r²SCAN+rVV10 gives the NbN(001)–CuAu(101) interface an interfacial work of separation of 1.89 J m⁻², a work of adhesion (limited to the metal's work of cohesion) of 1.89 J m⁻², a Young's contact angle of 70 degrees and an interlayer distance at the interface of 2.44 angstrom.
r²SCAN+rVV10 gives P4/mmm TiAl(001) deposited on P6₃/mmc AuSn(10-10) an interfacial work of separation of 3.56 J m⁻², a minimum atom–atom distance between film and substrate of 2.77 angstrom and a contact potential across the interface of 0.24 eV.
r²SCAN+rVV10 predicts that P4mm BaTiO₃(100) deposited on P4₂/mnm MgF₂(100) has an interfacial work of separation of 0.74 J m⁻², a minimum atom–atom distance between film and substrate of 1.96 angstrom and an interfacial dipole of -0.92 eV.
r²SCAN+rVV10 gives R-3m Sr₃P₂O₈(0001) deposited on Pnma BeAl₂O₄(100) an interfacial work of separation of 2.15 J m⁻², a minimum atom–atom distance between film and substrate of 1.80 angstrom and an interfacial dipole of -2.17 eV.
r²SCAN+rVV10 gives Im-3m Cs(111) on R-3c Cr2O3(0001) (remark: this method failed a lab check: work of separation) an interfacial work of separation of 1.35 J m⁻².
r²SCAN+rVV10 predicts that Fm-3m Ag(100) deposited on P-3m1 La₂O₂S(0001) (remark: this method failed a lab check: work of separation) has an interfacial work of separation of 0.75 J m⁻².
r²SCAN+rVV10 gives Fm-3m TiN(100) on F-43m ZnS(110) (remark: this method failed a lab check: work of separation) an interfacial work of separation of 0.62 J m⁻².
r²SCAN+rVV10 predicts that Pna2₁ MgGeN₂(010) deposited on I4₁/a SrMoO₄(001) has an interfacial work of separation of 1.68 J m⁻², a minimum atom–atom distance between film and substrate of 1.83 angstrom and an interfacial dipole of -0.37 eV.